When tetragonal Ti₂Co₄GaAl (#119) is calculated with PBEsol+DMFT, the largest lasting magnetic moment of any d shell in the paramagnetic regime is 0.294 μ_B, the largest instantaneous d-shell moment m_inst is 1.593 μ_B and the quasiparticle mass renormalisation is 1.541. When monoclinic FeGaI₆ (#8) (under 2 GPa pressure) is calculated with GW (G₀W₀@r²SCAN), the calculated Eg is 2.28 eV.